Calculated properties

Formula & Case & Theory & Remark & Result \\
\hline
gas-phase reaction Hf(MeCp)2(CH3)2 + B(OH)(OSiH3)2 → Hf(OB(OSiH3)2)(MeCp)(CH3)2 + MeCpH & second reactant: a molecular model of boron's hydroxyl; surface modeled: silica; MeCpH: 1-methylcyclopentadiene & ωB97X-D3(BJ) & - & bond distance d(H–O) (reactant 2, reacting bond) 0.96 Å; H-O Mayer BO (reacting bond, reactant 2) 0.91 \\
transition state of the gas-phase reaction Hf(CH3O)3Cp + Si(NH2)4 → Hf(NHSi(NH2)3)(CH3O)2Cp + CH3OH & singlet path; second reactant: a molecular model of an amino group; surface modeled: silicon nitride & ωB97X-D3(BJ) & another of the model's groups binds in the highest saddle, which may lie too low & length of the forming H–O bond 1.16 Å; BO_Mayer(H–O) of the forming bond 0.53 \\
gas-phase reaction CH3C(O)OH + cyclo[OSiH2OSiH2OSiH2OSiH2] → CH3C(O)OSiH2OSiH2OSiH2OSiH2OH & second reactant: a molecular model of a siloxane ring of four Si; surface modeled: silica & ωB97X-D3(BJ) & - & r(H–O) of the reacting bond in the first reactant 0.97 Å; H-O Mayer BO (reacting bond, reactant 1) 0.95; bond distance d(Si–O) (reactant 2, reacting bond) 1.63 Å; Si-O Mayer BO (reacting bond, reactant 2) 1.12; q(Si) (Hirshfeld, reacting atom of reactant 2) 0.5 e \\
gas-phase reaction CoCp(CO) + SiF(OH)(OSiH3)2 → CoH(OSiF(OSiH3)2)Cp(CO) & second reactant: a molecular model of a silanol beside a fluoride; surface modeled: silica & ωB97X-D3(BJ) & a species has a lower, rearranged form & H–O distance in the product (broken bond) 2.36 Å; MBO of the broken H–O bond in the product 0.00; newly formed Co–H bond distance in the product 1.44 Å; MBO of the newly formed Co–H bond in the product 0.82; newly formed Co–O bond distance in the product 1.88 Å; MBO of the newly formed Co–O bond in the product 0.71 \\
intermediate of the gas-phase silylation Ir(acac)(cod) + SiH4 → Ir(SiH3)(cod) + Hacac & singlet, whose only reacting bonds are the old Ir-O and the new Ir-Si; Hacac: acetylacetone (enol), acac: acetylacetonate, cod: 1,5-cyclooctadiene & ωB97X-D3(BJ) & - & r(H–O) for the bond made in the reaction 2.60 Å; H-O Mayer bond order (bond formed by the reaction) 0.00 \\
transition state of the gas-phase reaction MoOF4 + Si(OH)(CH3)(OSiH3)2 → Mo(OSi(CH3)(OSiH3)2)(OH)F4 & singlet path; second reactant: a molecular model of a silanol beside a methyl; surface modeled: a low-k organosilicate & ωB97X-D3(BJ) & - & H···O separation in the bond undergoing cleavage 1.31 Å; Mayer bond index of the breaking H···O bond 0.31; length of the forming Mo–O bond 2.04 Å; BO_Mayer(Mo–O) of the forming bond 0.69; length of the forming H–O bond 1.14 Å; BO_Mayer(H–O) of the forming bond 0.57 \\
gas-phase reaction Ru(chd)(CO)2 + Si(OH)2(OSiH3)2 → RuH(OSi(OH)(OSiH3)2)(chd)(CO)2 & second reactant: a molecular model of a geminal silanol; surface modeled: silica; chd: 1,3-cyclohexadiene & ωB97X-V & the new group bends back onto the metal, which a surface may not allow & H–O distance in the product (broken bond) 2.59 Å; MBO of the broken H–O bond in the product 0.00; newly formed Ru–H bond distance in the product 1.57 Å; MBO of the newly formed Ru–H bond in the product 0.87; newly formed Ru–O bond distance in the product 2.06 Å; MBO of the newly formed Ru–O bond in the product 0.48 \\
the transition state of the gas-phase silylation Ir(acac)(CO)2 + SiH4 → Ir(SiH3)(CO)2 + Hacac & singlet path, step 2 of 2; Hacac: acetylacetone (enol), acac: acetylacetonate & ωB97X-D3(BJ) & - & r(H–O) for the bond made in the reaction 1.40 Å; H-O Mayer bond order (bond formed by the reaction) 0.25 \\